DFT results

compound & space group & case & measured & method & remark & surface energy [J/m2] \\
\hline
(001)-oriented monoclinic lithium manganese fluoride LiMnF$_{4}$ surface & P2$_{1}$/c & 13.1 Å thick film & - & MACE-MPA-0 (machine-learned potential) & - & 0.39 \\
(100)-oriented tetragonal Ca-Pt-Pd-Ga compound CaPtPdGa$_{2}$ surface & P4/nmm & 4.1 Å thick film & - & HSE06 hybrid DFT & doubtful: it includes the strain energy of another functional's geometry & 1.02 \\
(10-10)-oriented rhombohedral actinium thallium selenide AcTlSe$_{2}$ surface & R-3m & 13.0 Å thick film & - & r2SCAN meta-GGA & - & 0.60 \\
MgLaIrSi2 & I-4m2 & (100) surface, 8.2 Å film & - & HSE06 hybrid DFT & doubtful: it includes the strain energy of another functional's geometry & 1.47 \\
(101)-oriented tetragonal Ca-V-Ga compound CaV$_{2}$Ga$_{4}$ surface & I4/mmm & 8.1 Å thick film & - & HSE06 hybrid DFT & doubtful: it includes the strain energy of another functional's geometry & 1.48 \\
(110)-oriented tetragonal Ti-Nb-Ru compound Ti$_{4}$NbRu$_{5}$ surface & P4/mmm & 4.3 Å thick film & - & r²SCAN+SOC & doubtful: it includes the strain energy of another functional's geometry & 2.48 \\
(101)-oriented tetragonal hafnium molybdenum germanide Hf$_{4}$MoGe$_{3}$ surface & I4/mcm & 11.7 Å thick film & - & OFR2 & doubtful: it includes the strain energy of another functional's geometry & 1.94 \\
(010)-oriented orthorhombic zirconium zinc silicide Zr$_{2}$ZnSi surface & Amm2 & 5.7 Å thick film & - & PET-OMat-S (machine-learned potential) & - & 1.96 \\
(10-10)-oriented hexagonal palladium copper germanide Pd$_{6}$Cu$_{2}$Ge surface & P-62m & 6.3 Å thick film & - & DFT (PBEsol) & - & 1.68 \\
(100)-oriented tetragonal W-Co-Ni compound WCo$_{2}$Ni surface & I-4m2 & 7.1 Å thick film & - & SevenNet-0 (machine-learned potential) & - & 2.75 \\
(110)-oriented cubic ruthenium iron iridium silicide RuFeIrSi surface & F-43m & 8.3 Å thick film & - & PET-OMat-S (machine-learned potential) & - & 1.73 \\
Cd4HgSSe4 & Imm2 & (100) surface, 4.3 Å film & - & HSE06 hybrid DFT & - & 0.23 \\
Pt3Al & Pm-3m & (311) surface, 3.5 Å film & - & DFT (PBEsol) & doubtful: the cells may differ in a second way, such as a distortion that only some of them made, so their differences needn't come from the stated change & 2.29 \\
(10-10)-oriented trigonal Ti-Pd-Cu compound TiPd$_{7}$Cu$_{4}$ surface & P-3m1 & 11.1 Å thick film & - & DFT (PBEsol) & doubtful: the cell's symmetry or starting geometry may have kept it from a lower structure & 1.83 \\
(010)-oriented monoclinic lithium barium zirconium sulfide Li$_{2}$Ba$_{2}$ZrS$_{5}$ surface & C2/m & 6.0 Å thick film & - & PET-OMat-S (machine-learned potential) & - & 0.65 \\
(11-20)-oriented rhombohedral Mn-Fe compound Mn$_{3}$Fe$_{5}$ surface & R-3m & 3.6 Å thick film & - & r2SCAN meta-GGA & not the ground state; doubtful: it includes the strain energy of another functional's geometry & 3.40 \\
(001)-oriented monoclinic Pd-Au-In compound Pd$_{4}$Au$_{3}$In$_{2}$ surface & C2/m & 8.3 Å thick film & - & r2SCAN meta-GGA & - & 1.25 \\
anatase TiO2 & I41/amd & (110) surface, 6.7 Å film & TiO2 (anatase, I41/amd): mean surface energy = 0.74 J/m² (anhydrous surface) & r2SCAN meta-GGA & - & 1.53 \\
(100)-oriented tetragonal Ca-Cu-Sn compound CaCuSn surface & P4/nmm & 8.9 Å thick film & - & DFT (PBEsol) & - & 0.91 \\
(100)-oriented monoclinic Ag-Zn-Ga compound Ag$_{2}$Zn$_{3}$Ga$_{2}$ surface & C2/m & 17.3 Å thick film & - & HSE06 hybrid DFT & doubtful: it includes the strain energy of another functional's geometry & 0.88 \\
(11-20)-oriented hexagonal F1 Se1 Y1 surface & P6$_{3}$/mmc & 5.9 Å thick film & - & PET-MAD-S 1.6 (machine-learned potential) & - & 0.92 \\
(110)-oriented tetragonal La-Y-In compound La$_{4}$YIn$_{5}$ surface & P4/mmm & 10.8 Å thick film & - & r2SCAN meta-GGA & - & 0.83 \\
(11-20)-oriented rhombohedral Ca1 La1 P1 Te1 surface & R3m & 15.1 Å thick film & - & SevenNet-0 (machine-learned potential) & - & 0.80 \\
(010)-oriented monoclinic yttrium gold germanide Y$_{3}$Au$_{2}$Ge$_{4}$ surface & C2/m & 4.4 Å thick film & - & DFT-LDA & doubtful: it includes the strain energy of another functional's geometry & 1.21 \\